[r2SCAN meta-GGA] Ti5Si3 in P63/mcm, interstitial cadmium diffusion (remark: a structure wasn't relaxed in its final electronic state): magnetic moment of Cd in the lowest-energy state = 0 μB, defect-induced volume change upon relaxation, lowest-energy state = 21.2 Å^3, nearest cadmium-titanium separation in the lowest-energy state = 2.69 Å, nearest cadmium-silicon separation in the lowest-energy state = 2.97 Å